| compound | space group | method | result |
|---|---|---|---|
| RbAu | Pm-3m | r2SCAN with spin–orbit coupling | valence spin splitting 0.00 meV; valence spin splitting coefficient α 0.00 eV Å; conduction spin splitting 0.00 meV; conduction spin splitting coefficient α 0.00 eV Å |
| As2SSe2 | P-1 | r2SCAN with spin–orbit coupling | valence spin splitting 0.00 meV; valence spin splitting coefficient α 0.00 eV Å; conduction spin splitting 0.00 meV; conduction spin splitting coefficient α 0.00 eV Å |
| As12Sn3Sr14 | R3 | r2SCAN with spin–orbit coupling | valence spin splitting 0.00 meV; conduction spin splitting 3 meV |
| KBe2H5 | C2 | r2SCAN with spin–orbit coupling | valence spin splitting 0.00 meV; conduction spin splitting 0.00 meV |
| C11H9BrN2O2 | P-1 | r2SCAN with spin–orbit coupling | valence spin splitting 0.00 meV; valence spin splitting coefficient α 0.00 eV Å; conduction spin splitting 0.00 meV; conduction spin splitting coefficient α 0.00 eV Å |
| BiLiO3 | Pccn | r2SCAN with spin–orbit coupling | valence spin splitting 0.00 meV; valence spin splitting coefficient α 0.00 eV Å; conduction spin splitting 0.00 meV; conduction spin splitting coefficient α 0.00 eV Å |
| schoenite (K2Mg(SO4)2·6H2O) | - | r2SCAN with spin–orbit coupling | valence spin splitting 0.00 meV; valence spin splitting coefficient α 0.00 eV Å; conduction spin splitting 0.00 meV; conduction spin splitting coefficient α 0.00 eV Å |
| Sr2Ga2F10·H2O | Cmce | r2SCAN with spin–orbit coupling | valence spin splitting 0.00 meV; valence spin splitting coefficient α 0.00 eV Å; conduction spin splitting 0.00 meV; conduction spin splitting coefficient α 0.00 eV Å |
| C10H18O6 | P2_1/c | r2SCAN with spin–orbit coupling | valence spin splitting 0.00 meV; valence spin splitting coefficient α 0.00 eV Å; conduction spin splitting 0.00 meV; conduction spin splitting coefficient α 0.00 eV Å |
| C11H18BNO5 | P2_1 | r2SCAN with spin–orbit coupling | valence spin splitting 0.00 meV; conduction spin splitting 0.00 meV |
| Ag2HgS2Se2Sn | C2 | r2SCAN with spin–orbit coupling | valence spin splitting 35 meV; valence spin splitting coefficient α 1.5 eV Å; conduction spin splitting 3 meV; conduction spin splitting coefficient α 0.49 eV Å |
| AsBa2BiZn | P2_1/m | r2SCAN with spin–orbit coupling | valence spin splitting 0.00 meV; valence spin splitting coefficient α 0.00 eV Å; conduction spin splitting 0.00 meV; conduction spin splitting coefficient α 0.00 eV Å |
| C6H2Cl4 | P21/c | r2SCAN with spin–orbit coupling | valence spin splitting 0.00 meV; valence spin splitting coefficient α 0.00 eV Å; conduction spin splitting 0.00 meV; conduction spin splitting coefficient α 0.00 eV Å |
| SiTe2 | I-42d | r2SCAN with spin–orbit coupling | valence spin splitting 58 meV; valence spin splitting coefficient α 0.69 eV Å; conduction spin splitting 0.00 meV |
| Ag4SCl2 | P21/m | r2SCAN with spin–orbit coupling | valence spin splitting 0.00 meV; valence spin splitting coefficient α 0.00 eV Å; conduction spin splitting 0.00 meV; conduction spin splitting coefficient α 0.00 eV Å |
| Cl8Ge2MgSn | P-1 | r2SCAN with spin–orbit coupling | valence spin splitting 0.00 meV; valence spin splitting coefficient α 0.00 eV Å; conduction spin splitting 0.00 meV; conduction spin splitting coefficient α 0.00 eV Å |
| AlF6GaMg | P312 | r2SCAN with spin–orbit coupling | valence spin splitting 1 meV; conduction spin splitting 0.00 meV |
| MgHg2S3 | Imm2 | r2SCAN with spin–orbit coupling | valence spin splitting 15 meV; valence spin splitting coefficient α 0.62 eV Å; conduction spin splitting 0.00 meV; conduction spin splitting coefficient α 0.14 eV Å |
| C12H16NiS8 | P1 | r2SCAN with spin–orbit coupling | valence spin splitting 0.00 meV; conduction spin splitting 0.00 meV |
| AlB4BiGa2O12 | C2 | r2SCAN with spin–orbit coupling | valence spin splitting 2 meV; conduction spin splitting 280 meV |
| In(TeO3)Cl | P21/c | r2SCAN with spin–orbit coupling | valence spin splitting 0.00 meV; valence spin splitting coefficient α 0.00 eV Å; conduction spin splitting 0.00 meV; conduction spin splitting coefficient α 0.00 eV Å |
| TaPNCl7 | P21/c | r2SCAN with spin–orbit coupling | valence spin splitting 0.00 meV; valence spin splitting coefficient α 0.00 eV Å; conduction spin splitting 0.00 meV; conduction spin splitting coefficient α 0.00 eV Å |
| CsSi | I4_1/acd | r2SCAN with spin–orbit coupling | valence spin splitting 0.00 meV; valence spin splitting coefficient α 0.00 eV Å; conduction spin splitting 0.00 meV; conduction spin splitting coefficient α 0.00 eV Å |
| InO4P | I4_1/amd | r2SCAN with spin–orbit coupling | valence spin splitting 0.00 meV; valence spin splitting coefficient α 0.00 eV Å; conduction spin splitting 0.00 meV; conduction spin splitting coefficient α 0.00 eV Å |